Simulation summary

Q: What does HISS give for monoclinic CdSbP (space group C2)?
A: The me* is 0.23 m_0.

Q: What does DFT-HSE06 give for Pb incorporated on the Sb sublattice (PbSb) (site 4 of 5) in monoclinic BeSb2 (beryllium antimonide) (space group C2/c) (3.12% Pb doping) (remark: doubtful)?
A: The calculated largest gap near EF is 0.399 eV and the calculated energy gap between occupied and unoccupied states is 0.000 eV.